## Sc6C2ON2 (C2/m)
DFT (r2SCAN) results
CIE 1976 lightness: 65
color coordinate a*: -2
b* (CIELAB color): 5
chroma (C*ab): 5

## CeNiGe2 (cerium nickel germanide) (Cmcm)
DFT (r2SCAN) results
logarithmic derivative of the magnetic moment with respect to volume: 1.17
bulk modulus (K): 96.1 GPa

## La3GeSb (Cmcm)
r2SCAN+rVV10 results
magnetic moment per atom: 0.21 μB per atom

## intermetallic ZrCuAgZn (F-43m)
DFT (r2SCAN) results
shear modulus of elasticity: 49.7 GPa
elastic modulus (E): 132 GPa
ν: 0.33
crystal density: 8.55 g/cc
bulk modulus (K): 127 GPa
universal elastic anisotropy index: 1.4

## Mo2AmO7F (P2/c)
DFT (r2SCAN) results
formation energy from the elements: -2.54 eV/atom

## intermetallic TaMoMn4 (F-43m)
DFT (r2SCAN) results
mean atomic volume: 14.1 Å3/atom

## PdRhF6 (palladium rhodium fluoride) (P2_1/c)
DFT (r2SCAN) results
average Pd Bader charge: 1.58 e
average Rh Bader charge: 1.82 e
average F Bader charge: -0.57 e

## RbVO6S (P2_12_12_1)
DFT (r2SCAN) results
average Bader volume of Rb: 26.7 Å^3
average Bader volume of V: 6.9 Å^3
average Bader volume of S: 3.6 Å^3
average Bader volume of O: 16.3 Å^3

## ScIr2Si (scandium iridium silicide) (Cmcm)
DFT (r2SCAN) results
elastic tensor component C11: 252 GPa
elastic tensor component C12: 174 GPa
elastic tensor component C13: 206 GPa
elastic tensor component C22: 319 GPa
elastic tensor component C23: 129 GPa
elastic tensor component C33: 377 GPa

## Cu5PS4Cl2 (Amm2)
DFT (r2SCAN) results
Cu 3d electron count per atom (filled states): 9.8
Cu 3d-band center vs. VBM (occupied states): -1.67 eV
P 3p electron count per atom (filled states): 2.9
S 3p electron count per atom (filled states): 4.6
S 3p-band center vs. VBM (occupied states): -4.72 eV
Cl 3p electron count per atom (filled states): 5.6

## YPO4 (Cmcm)
DFT (r2SCAN) results
E(VB) − E(VB−1): 0.00 eV

## KPbPtBr6 (potassium lead platinum bromide) (P1)
r2SCAN+rVV10 results
magnetic moment per atom: 0.00 μB per atom

## K2NiVSe4 (potassium nickel vanadium selenide) (Fddd)
r2SCAN+rVV10 results
Néel point: 78 K
mean-field estimate of the ordering temperature: 100 K
ΘCW: -87 K
bandwidth of spin-wave excitations: 60 meV
maximum magnon velocity v_max: 42 km s⁻¹
slowest spin-wave velocity vsw: 26 km s⁻¹

## SrSn4 (Cmcm)
DFT (r2SCAN) results
elastic tensor component C11: 69.5 GPa
elastic tensor component C12: 41.8 GPa
elastic tensor component C13: 35.8 GPa
elastic tensor component C22: 66.0 GPa
elastic tensor component C23: 25.5 GPa
elastic tensor component C33: 64.0 GPa

## PuV3O9 (plutonium vanadium oxide) (C2/c)
r2SCAN+U results
shortest V–O distance: 1.66 Å
shortest Pu–O distance: 2.32 Å

## Sc3Zr3IrTe2 (scandium zirconium iridium telluride) (P-62m)
DFT (r2SCAN) results
Sc 3d electron count per atom (filled states): 1.9
mean energy of the filled scandium 3d states measured from the Fermi level: -1.94 eV
Zr 4d electron count per atom (filled states): 3.3
mean energy of the filled zirconium 4d states measured from the Fermi level: -1.92 eV
Ir 5d electron count per atom (filled states): 8.0
mean energy of the filled iridium 5d states measured from the Fermi level: -3.17 eV

## InSbTe3 (R3m)
r2SCAN+rVV10 results
K0: 30 GPa

## intermetallic Ba3Ag9Au2 (Immm)
DFT (r2SCAN) results
CIE 1976 lightness: 82
color coordinate a*: -3
b* (CIELAB color): 4
chroma (C*ab): 5

## intermetallic ScZrCu2 (Cmcm)
DFT (r2SCAN) results
bulk resistivity times mean free path along the axis where the product is largest: 49.7 ×10⁻¹⁶ Ω m²
transport spin polarisation: 9 %

## PdB2S4O16 (P-1)
r2SCAN+rVV10 results
principal EFG component Vzz at the B site: 0.185 ×10²¹ V/m²
EFG asymmetry parameter η at the B site: 0.73
B NQCC (absolute value): 0.182 MHz
highest ν_NQR(B): 0.099 MHz

## Rb2Y2TiSe6 (rubidium yttrium titanium selenide) (C2/m)
r2SCAN+rVV10 shifted to the HSE06 gap results
RI (λ = 589 nm, ⊥ ab plane): 2.56
na(589 nm): 3.50
refractive index nb at 589 nm: 3.52

## Sr3Hf2TiO9 (strontium hafnium titanium oxide) (P-3m1)
r2SCAN shifted to the HSE06 gap results
direct absorption onset at α = 1 μm⁻¹: 4.66 eV
calculated optical absorption onset relative to Eg: 0.33 eV
direct absorption onset at α = 10 μm⁻¹: 4.95 eV
absorption coefficient at 589 nm from direct transitions: 0.00 per μm
ideal solar cell efficiency for a 0.5 μm thick absorber with direct absorption only: 0.0 %

## Fe2Al3 (I4/mmm)
DFT (r2SCAN) results
ε1 at 633 nm: 7.2
Im(ε) at 633 nm: 17

## ZrSn3F10 (zirconium tin fluoride) (Cmcm)
DFT (r2SCAN) results
F 2p electron count per atom (filled states): 5.6
F 2p-band center vs. VBM (occupied states): -3.62 eV